First-principles data

Formula, Symmetry, System, experiment, Method, Remark, Result
orthorhombic NaCoF4, Cmmm, "(010) surface, 7.1 Å film", -, GGA-PBEsol, -, net magnetic moment 0.67 μB/atom
monoclinic ordered In0.75Al0.125Ga0.125N, Cm, -, -, SevenNet-l3i5 (machine-learned potential), -, shear modulus (Hill average) 59.62 GPa; Young's modulus (Hill average) 156.5 GPa; highest zone-centre vibration of the computed cell 601.0 cm⁻¹; energy of mixing from In3GaN4 and In3AlN4 in the Cm structure 0.018 meV/atom; Poisson's ratio (Hill average) 0.312; Vickers hardness (empirical estimate) 9.003 GPa
rhombohedral ordered GaP0.4As0.6, R3m, -, -, SevenNet-0+D3(BJ) (machine-learned potential), -, formation energy -0.34 eV/atom
tetragonal IrPd2NiGe2, P4/nmm, "(100) surface, 5.6 Å film", -, GGA-PBE, -, density of states within about 0.2 eV of the Fermi level 0.561 states/eV per atom
ordered HfTe1.5S1.5, -, "I substitutional on S (IS) (next to 2 Hf and 1 Te) in a sheet, 1 in 12", -, GGA-PBE, -, density of states within about 0.4 eV of the Fermi level 0.205 states/eV per atom
orthorhombic Nb3BC, Pmc21, -, -, r²SCAN, -, density 8.181 g/cm³; mean distance to the nearest neighbour 2.177 Å; lattice constant a 3.282 Å; lattice constant b 6.104 Å; lattice constant c 6.109 Å; mean distance from B to its nearest neighbour 1.787 Å
orthorhombic PdNiSi2, Pmn21, "(100) surface, 10.2 Å film", -, GGA-PBE, -, mean distance to the nearest neighbour 2.319 Å; distance between the film's outermost nuclei 8.430 Å; shortest distance between two atoms 2.222 Å
chalcopyrite CuInS2, I-42d, "(110) surface, 5.8 Å film", "bulk CuInS2 (chalcopyrite, I-42d): band gap = 1.5 eV (298 K)", LDA, -, computed smallest direct gap 0.894 eV
tetragonal ordered Hf0.25Zr0.75O2, I-42m, "neutral native Zr interstitial (Zr_{i}), 24-atom cell, from the pure elements", -, LAK, doubtful: it includes the strain energy of another functional's geometry, formation energy 4.82 eV
ZrHfO4, I-4m2, "(100) surface, 4.0 Å film", -, GGA-PBEsol, -, computed smallest direct gap 4.668 eV
monoclinic ordered Sc0.25In0.25Al0.5N, Pm, -, -, PET-OMAD-S (machine-learned potential), -, shear modulus (Hill average) 71.68 GPa; Young's modulus (Hill average) 187.2 GPa; highest zone-centre vibration of the computed cell 710.0 cm⁻¹
trigonal Co2NiSi6, P-3m1, "(10-10) surface, 13.0 Å film", -, LDA, -, work function 5.11 eV